DFT results

According to HSE06+D3(BJ), Hg4TeSe3 (space group Pm) has an energy of mixing ΔE$_{mix}$ (reference states: HgSe and HgTe, both in space group Pnma) of 7.061 meV/atom.